Crystal  Method  Remark  Result
crystalline HfZrC2 gate on a-Al2O3, with 7 interfacial O atoms per nm²  DFT-r2SCAN  a learned potential made the glass; this method failed its lab check  effective workfunction Φ_eff 4.126 eV
BiLu gate on a-ZrO2  DFT-r2SCAN  a learned potential made the glass; this method failed a lab check: effective work function on HfO₂  effective workfunction Φ_eff 3.563 eV
Pm-3m TiTc(100) on I-42d SiO2(001)  r2SCAN+rVV10  -  shortest interatomic distance across the interface 2.00 angstrom; interfacial dipole -2.88 eV
Cmcm TiSi2(010) on P43212 ZnP2(001)  r2SCAN+rVV10  this method failed a lab check: work of separation  work of separation (WoS) 1.66 J/m^2
trigonal SrMg2As2 (0001)/cubic Si (111)  r2SCAN+rVV10  -  shortest interatomic distance across the interface 2.45 angstrom
monolayer GeS on Ru(10-10)  r2SCAN+rVV10  the sheet didn't stay whole  unrelaxed work of adhesion 4.110 J/m^2; out-of-plane spacing between the 2D layer and the electrode 1.502 angstrom; contact work function 4.859 eV; E_vac(with sheet) − E_vac(without sheet) -0.964 eV
cubic RuAl (110)/hexagonal CuI (10-10) Schottky contact  r2SCAN+rVV10 with HSE06 band edges  this method failed a lab check: a barrier's change between two metals on one substrate  n-SBH 2.07 eV; p-SBH 0.52 eV
tetragonal AlInP2 (100) [zincblende (110)] deposited on cubic BN (110)  r2SCAN+rVV10 with HSE06 band edges  -  valence band offset of the film with respect to the substrate 1.76 eV; conduction band offset of the film with respect to the substrate -1.84 eV
interface between CuZn (110) and ZrSiO4 (101)  r2SCAN+rVV10 with HSE06 band edges  -  n-SBH 2.73 eV
ScGe/3C-SiC (110) interface  DFT-r2SCAN  -  γ_int 1.78 J/m^2
P63/mmc V2AlC(0001) on P42/mcm AgTaF6(001)  r2SCAN+rVV10  -  shortest interatomic distance across the interface 1.98 angstrom; interfacial dipole 1.03 eV
VSi2/Si (100) interface, with interfacial Sn  r2SCAN with HSE06 band edges  this method failed its lab check  n-SBH 0.63 eV; p-SBH 0.49 eV